First-principles data

bare Ru(0001), reaction Ru(tmm)(CO)3 → Ru(tmm)(CO)2* + CO* (Ru(tmm)(CO)3 = tricarbonyl(trimethylenemethane)ruthenium) at a full inhibitor layer of pyridine (bound by pyridine → pyridine*; 2.5 per nm²), 1.57 nm² cell | r2SCAN+rVV10 (remark: the inhibitors move aside, over an unknown barrier) | reacting Ru-C distance at the transition state (shorter of two): 2.49 Å | reacting Ru-C distance at the transition state (longer of two): 3.70 Å | reacting Ru-Ru distance at the transition state: 2.71 Å
pristine (100) surface of TiN, reaction Ru(tmm)(CO)3 → Ru(tmm)(CO)2* + CO* (Ru(tmm)(CO)3 = tricarbonyl(trimethylenemethane)ruthenium) at a full inhibitor layer of pyridine (bound by pyridine → C5H4N* + ½ H2; 4.5 per nm²), A = 1.78 nm² per cell | r2SCAN+rVV10 (remark: an unconfirmed saddle; its electronic state is in doubt) | reacting Ru-C distance at the transition state: 3.04 Å | reacting C-Ti distance at the transition state: 6.78 Å